According to DFT-PBEsol, rhombohedral Mg5Sn3Se8 [R-3m] (remark: doubtful: the gap is so narrow that the bands may be inverted) has an electron effective mass of 0.20 m₀. According to optB88-vdW, tetragonal YAgSe2 [P-42_1m] has an electron effective mass of 0.31 m₀.